rev-vdW-DF2 gives orthorhombic AgSbSn [Pmc2<sub>1</sub>, No. 26] a density of states within about 0.4 eV of the Fermi level of 0.404 states/eV per atom.
optB88-vdW gives hexagonal CaNbB<sub>4</sub> [P6/mmm, No. 191] a density of states within about 0.4 eV of the Fermi level of 0.286 states/eV per atom.
r2SCAN+SOC gives monoclinic GePb<sub>3</sub>C<sub>3</sub>Sn [Cm, No. 8] a density of states within about 0.4 eV of the Fermi level of 0.074 states/eV per atom.
r2SCAN+D3(BJ)-ATM predicts that tetragonal Zr<sub>4</sub>Te<sub>3</sub>Se [I4mm, No. 107] has a density of states within about 0.4 eV of the Fermi level of 0.537 states/eV per atom and an energy of mixing from ZrTe and ZrSe in the P4/nmm structure of 16.23 meV/atom.
DFT-HSE06 predicts that RhCd2 [P4/mmm] has a density of states within about 0.4 eV of the Fermi level of 0.247 states/eV per atom, a shear modulus (Hill average) of 44.30 GPa, a Young's modulus (Hill average) of 114.8 GPa, a highest zone-centre vibration of the computed cell of 223.5 cm⁻¹, a Poisson's ratio (Hill average) of 0.296 and a longitudinal speed of sound in a polycrystal of 4.191 km/s.
r2SCAN-L gives trigonal Pt<sub>3</sub>MoSe<sub>2</sub>Te<sub>6</sub> [P3m1, No. 156] a density of states within about 0.4 eV of the Fermi level of 0.498 states/eV per atom.
DFT-r2SCAN predicts that tetragonal Rh<sub>2</sub>CuAl<sub>3</sub> [P4/mmm, No. 123] has a density of states within about 0.4 eV of the Fermi level of 0.241 states/eV per atom.
GFN1-xTB (tight binding) gives hexagonal Si<sub>5</sub>C [P-6m2, No. 187] a density of states within about 0.4 eV of the Fermi level of 0.140 states/eV per atom.
DFT-r2SCAN predicts that Hf2SSeTe2 [No. 156] has a density of states within about 0.4 eV of the Fermi level of 0.213 states/eV per atom.
DFT-HSE06 gives Al3N2P [P3m1] a density of states within about 0.4 eV of the Fermi level of 0.022 states/eV per atom.
PBEsol+SOC predicts that orthorhombic CrCu<sub>5</sub> [Cmmm, No. 65] has a density of states within about 0.4 eV of the Fermi level of 0.466 states/eV per atom, a largest spin moment on one atom of 3.209 μB and a largest orbital moment on one atom, in size of 0.017 μB.
DFT-PBEsol predicts that hexagonal ZnTe [P6<sub>3</sub>/mmc, No. 194] has a density of states within about 0.4 eV of the Fermi level of 0.341 states/eV per atom.
DFT-PBEsol gives rhombohedral TiRh<sub>3</sub> [R-3m, No. 166] a density of states within about 0.4 eV of the Fermi level of 0.890 states/eV per atom.
DFT-PBEsol predicts that orthorhombic SrMgPdGe<sub>2</sub> [F222, No. 22] has a density of states within about 0.4 eV of the Fermi level of 0.391 states/eV per atom.
optB86b-vdW predicts that orthorhombic TaNbCo<sub>4</sub>B<sub>4</sub> [Cmmm, No. 65] has a density of states within about 0.4 eV of the Fermi level of 0.621 states/eV per atom and an energy of mixing from NbCo2B2 and TaCo2B2 in the I4/mmm structure of -0.237 meV/atom.
SCAN+rVV10 gives trigonal Sn<sub>5</sub>Ge<sub>4</sub>Pb<sub>3</sub> [P3m1, No. 156] a density of states within about 0.4 eV of the Fermi level of 0.187 states/eV per atom.
N12 gives monoclinic In<sub>2</sub>CuGa<sub>3</sub>O<sub>6</sub> [C2/m, No. 12] ((001)-plane biaxial strain: -1.5%) a density of states within about 0.4 eV of the Fermi level of 0.217 states/eV per atom.
r2SCAN+SOC predicts that SrYPt2Zn [F222] has a density of states within about 0.4 eV of the Fermi level of 0.491 states/eV per atom.
DFT-r2SCAN predicts that tetragonal Hf<sub>6</sub>ZrTiRh<sub>4</sub> [I4mm, No. 107] has a density of states within about 0.4 eV of the Fermi level of 0.722 states/eV per atom, a highest zone-centre vibration of the computed cell of 236.0 cm⁻¹ and an energy of mixing from Hf3ZrRh2 and Hf3TiRh2 in the P4mm structure of 6.742 meV/atom.
DFT-HSE06 predicts that orthorhombic BaPtNi [Imma, No. 74] has a density of states within about 0.4 eV of the Fermi level of 0.282 states/eV per atom and a highest zone-centre vibration of the computed cell of 165.0 cm⁻¹.
rSCAN gives B2 PdCu a density of states within about 0.4 eV of the Fermi level of 1.058 states/eV per atom.
DFT-r2SCAN gives Pt2Pd2CoNi3 [C2/m] a density of states within about 0.4 eV of the Fermi level of 0.952 states/eV per atom, a spin polarisation near the Fermi level of -65.91 %, a highest zone-centre vibration of the computed cell of 265.2 cm⁻¹ and a largest spin moment on one atom of 2.261 μB.
DFT-r2SCAN predicts that orthorhombic NiCu<sub>2</sub> [Cmcm, No. 63] (remark: doubtful: the average over energy may be far from the value at the Fermi level itself, and can even change the other way) has a density of states within about 0.4 eV of the Fermi level of 0.729 states/eV per atom.
r2SCAN+SOC predicts that monoclinic Sc<sub>2</sub>PdPtZn [Cm, No. 8] has a density of states within about 0.4 eV of the Fermi level of 0.599 states/eV per atom.
HSE12s gives monoclinic FrRbSe<sub>2</sub>S<sub>2</sub> [C2/m, No. 12] a density of states within about 0.4 eV of the Fermi level of 0.296 states/eV per atom.
MS1 gives monoclinic Ge<sub>2</sub>SnTe<sub>2</sub>S<sub>2</sub> [Cm, No. 8] a density of states within about 0.4 eV of the Fermi level of 0.327 states/eV per atom and an energy of mixing from Ge2SnTe4 and Ge2SnS4 in the C2/m structure of 33.59 meV/atom.
DFT-PBEsol predicts that YLuZnIn [I4/mmm] has a density of states within about 0.4 eV of the Fermi level of 0.633 states/eV per atom, a shear modulus (Hill average) of 38.27 GPa, a Young's modulus (Hill average) of 97.03 GPa, a highest zone-centre vibration of the computed cell of 174.4 cm⁻¹, an energy of mixing from Y2ZnIn and Lu2ZnIn in the P4/mmm structure of 0.797 meV/atom and a Poisson's ratio (Hill average) of 0.268.
optB88-vdW predicts that tetragonal Ta<sub>3</sub>Si<sub>2</sub> [P4/mbm, No. 127] has a density of states within about 0.4 eV of the Fermi level of 0.532 states/eV per atom.
SCAN gives TiTeH2 [Cm] a density of states within about 0.4 eV of the Fermi level of 0.259 states/eV per atom.
PBEsol+SOC predicts that Zr3Pt6Fe2Co [C2/m] has a density of states within about 0.4 eV of the Fermi level of 0.626 states/eV per atom, a largest spin moment on one atom of 2.103 μB and a largest orbital moment on one atom, in size of 0.052 μB.
rMS-RPBEl gives TiCrIr6 [P4/mmm] a density of states within about 0.4 eV of the Fermi level of 0.718 states/eV per atom, a spin polarisation near the Fermi level of 25.27 % and a largest spin moment on one atom of 1.734 μB.
DFT (LDA) gives tetragonal Ti<sub>3</sub>CoRh<sub>2</sub> [P4/mmm, No. 123] a density of states within about 0.4 eV of the Fermi level of 1.259 states/eV per atom and a largest spin moment on one atom of 0.000 μB.